Computed values

| compound | case | method | remark | Ti 2p3/2 core-electron binding energy (CEBE) from E<sub>F</sub> on a scale anchored to one measured line [eV] |
|---|---|---|---|---|
| clean TiN(100) | surface Ti atom (bonded to 5 N, and to N of the adsorbate; level with the adsorbate-free surface's top heavy atom; one of 3 alike) beside intact adsorbed HfCp(NMe2)3, coverage 0.86 per nm² | RPBE ΔSCF on r2SCAN+rVV10 geometries | its lab check passed, but had no case like this; its calibration, in a metal, may not carry over | 454.89 |